Hf2VRe3 (P63/mmc) / the learned potential PET-OMATPES, at its own relaxed structure and not DFT's / volume after relaxation with a machine learning potential 16.89 Å3/atom / E_f (MLIP energies, MLIP-relaxed geometries) -0.496 eV per atom / ΔE_MLIP vs. competing phases (all phases MLIP-relaxed) -33 meV atom⁻¹